Simulation summary

Ag2ZnGeTe4 (I-42m) was studied in DFT (LDA), where its mean atomic volume equals 29 Å^3/atom.